First-principles data

Ga8Sn3Te17 [P4, no. 75] by r2SCAN+rVV10 => energy above competing phases 31 meV/atom
S5Sc2Ti [C2, no. 5] by r²SCAN => energy above competing phases 46 meV/atom
CuO5Si2 [Pnma, no. 62] by HSE => energy above competing phases 8 meV/atom
Al20P15Si4 [Pmma, no. 51] by r²SCAN => energy above competing phases 49 meV/atom, cohesive energy 4.15 eV/atom, states at Fermi level 0.09 per eV per atom